DFT results

TiPt5Al [P4/mmm]
functional: r2SCAN
reflectivity (450 nm): 67 %
reflectivity (550 nm): 63 %
reflectivity (633 nm): 62 %
reflectivity (650 nm): 62 %

cubic tripotassium bismuthide [Fm-3m]
functional: r2SCAN+rVV10
11 component of the elastic stiffness tensor in Voigt notation: 18.0 GPa
12 component of the elastic stiffness tensor in Voigt notation: 12.4 GPa
44 component of the elastic stiffness tensor in Voigt notation: 15.7 GPa

TlSrVS4 [P21/m]
functional: r2SCAN+rVV10
pressure derivative of the band gap: -55.8 meV/GPa
calculated band gap volume deformation potential: 1.36 eV
calculated derivative of the smallest direct gap with respect to ln V: 0.60 eV
K: 24.3 GPa

SrZrPd2 [P4/mmm]
functional: r2SCAN
bulk elastic modulus: 78 GPa

Ba2PdZn5 [Cmcm]
functional: r2SCAN
Ba 5d partial density of states at the Fermi level per eV per Ba atom: 0.68
Pd 4d partial density of states at the Fermi level per eV per Pd atom: 0.12
Zn 3d partial density of states at the Fermi level per eV per Zn atom: 0.004

BaHf2N3 [Immm]
functional: r2SCAN
plasma frequency: 3.16 eV
vF,rms: 4.73 ×10⁵ m/s
interconnect figure of merit ρλ: 24.4 ×10⁻¹⁶ Ω m²
minimum plasma frequency: 2.67 eV
plasma frequency along the direction where it is highest: 3.46 eV
ρ × λ (best axis): 19.8 ×10⁻¹⁶ Ω m²

K2PtRh2O6 [C2/m]
functional: HSE06
calculated band gap: 3.17 eV

CrUF6 [C2/m]
functional: r2SCAN+U
μ0M: 0.47 T

C40 chromium disilicide [P6222]
functional: r2SCAN shifted to the HSE06 gap
calculated absorption onset relative to the band gap: 0.35 eV
photon energy hν at the 10 per micron onset of direct absorption: 1.96 eV
absorption coefficient at 589 nm from direct transitions: 25 per μm
η_max of an ideal 0.5 μm thick solar cell (direct transitions only): 22.1 %

VCoPdPt [I-4m2]
functional: r2SCAN
ε2^inter(3 eV): 22
ε2^inter(5 eV): 6.7

Y3Cu3Sb4 [I-43d]
functional: r2SCAN
n(Y 4d) per atom summed over filled states: 2.2
barycentre of the filled part of the Y 4d band referenced to the valence band edge Ev: -2.76 eV
n(Cu 3d) per atom summed over filled states: 9.7
barycentre of the filled part of the Cu 3d band referenced to the valence band edge Ev: -3.56 eV
n(Sb 5s) per atom summed over filled states: 1.6
barycentre of the filled part of the Sb 5s band referenced to the valence band edge Ev: -9.56 eV

PuNiAsN [P4/nmm]
functional: r2SCAN
modulus of the Pu atomic spin moment with SO coupling: 3.56 μ_B
modulus of the N atomic spin moment with SO coupling: 0.30 μ_B

Ba2RuIrSi2 [P-4m2]
functional: r2SCAN+rVV10
mean interband ε″ (800–2500 nm): 16

cesium hexafluoroniobate(V) [R-3]
functional: r2SCAN
first-neighbor distance r(Nb–F): 1.91 Å
first-neighbor distance r(Cs–F): 3.11 Å

La3CoZn [C2/m]
functional: r2SCAN
bulk elastic modulus: 40 GPa

ScZnGa2 [P4/mmm]
functional: r2SCAN
real part ε1 of the complex permittivity for 633 nm light: 2.3
imaginary part of the dielectric function at 633 nm: 40